DFT results

r²SCAN gives Na$_4$Ga$_3$Ge$_3$O$_{12}$(BH$_4$) sodalite a formation enthalpy of -1.7 eV per atom.

r²SCAN gives PtCuGa$_4$ [P4/mmm, tetragonal] a shear modulus of elasticity of 31.7 GPa, a Young's modulus of 86.7 GPa, a Poisson's ratio of 0.37, a theoretical density of 8.90 g cm⁻³, a modulus of hydrostatic compression of 108 GPa and an A$_U$ of 0.55.

r²SCAN predicts that CaNi$_5$In$_7$ [Imm2, orthorhombic] has a lightness in the CIE L*a*b* color space of 76, an a* value of 1, a CIELAB b* of -1 and a chroma (C*$_{ab}$) of 2.

r²SCAN+U predicts that CsPdPuCl$_6$ [P312, trigonal] has an unsigned on-site spin magnetic moment (Pd, w/ SOC) of 1.23 μB, an unsigned on-site spin magnetic moment (Pu, w/ SOC) of 4.52 μB and a net μ$_{spin}$ (SOC) of 2.86 μB per formula unit.

HSE06 gives C$_{16}$H$_{12}$N$_2$ [P2$_1$/c, monoclinic] a theoretical smallest valence-to-conduction band separation at the same k-point of 2.95 eV and a theoretical band-gap energy (incl. SOC) of 2.95 eV.

r²SCAN shifted to the HSE06 gap predicts that NdYCu$_2$O$_4$ [P-3m1, trigonal] (remark: 4f levels left out) has a direct-transition absorption onset at α = 1 × 10⁴ cm⁻¹ of 3.95 eV, a theoretical onset energy in excess of the band gap E$_g$ of 0.10 eV, a direct-transition absorption onset at α = 10 × 10⁴ cm⁻¹ of 4.01 eV, a direct-transition absorption coefficient α(589 nm) of 0.00 per μm and a photovoltaic efficiency limit of a 0.5 μm film from direct optical transitions of 0.0 %.

r²SCAN+rVV10 predicts that MnN$_2$O$_2$ [P2$_1$/m, monoclinic] has a B/G ratio of 1.50, a longitudinal sound velocity of 4.51 km s⁻¹, a transverse speed of sound of 2.68 km s⁻¹, an average elastic wave velocity v$_m$ of 2.96 km s⁻¹, a Debye characteristic temperature of 354 K and a minimum lattice thermal conductivity κ$_{min}$ of 0.88 W m⁻¹ K⁻¹.

r²SCAN predicts that MgCdS$_2$ [P-4m2, tetragonal] has a first-order pressure coefficient of the electronic gap of 57.3 meV/GPa, a theoretical V(dE_g/dV) of -3.44 eV, a theoretical direct-gap volume deformation potential a$_V$ of -3.44 eV and a modulus of hydrostatic compression of 60.0 GPa.

r²SCAN predicts that La$_3$Rh$_4$Ga$_2$ [C2/m, monoclinic] has a formation enthalpy of -0.8 eV per atom.

r²SCAN+rVV10 gives TiPtBi [R-3m, rhombohedral] a formation enthalpy of -0.6 eV per atom.

r²SCAN predicts that ZrTiIr$_2$Bi$_2$ [Pm, monoclinic] has a first-neighbor distance r(Ti–Ir) of 2.69 Å, a first-neighbor distance r(Ir–Bi) of 2.70 Å and a first-neighbor distance r(Zr–Ir) of 2.75 Å.

r²SCAN+U predicts that La2FePtO6 [P-1] has an electron band mass of 1.70 m_0.

r²SCAN gives Ta5Ru6Zn [Cmmm] a maximum ρλ over the transport axes of 16.3 ×10⁻¹⁶ Ω m².

r²SCAN predicts that La$_3$Pd$_3$Au$_2$ [P-62m, hexagonal] has a real part of the dielectric constant at a wavelength of 633 nm of 1.5 and an imaginary relative permittivity (2nk) at 633 nm of 10.

r²SCAN gives Ca$_3$Cd$_2$In [Cmmm, orthorhombic] an average volume of calcium atoms by Bader partitioning of 15.8 Å³, an average volume of cadmium atoms by Bader partitioning of 39.0 Å³ and an average volume of indium atoms by Bader partitioning of 42.2 Å³.

r²SCAN gives Sc$_4$BiSb$_2$As [P2/m, monoclinic] a first-neighbor distance r(Sc–As) of 2.82 Å, a first-neighbor distance r(Sc–Sb) of 2.88 Å and a first-neighbor distance r(Sc–Bi) of 2.93 Å.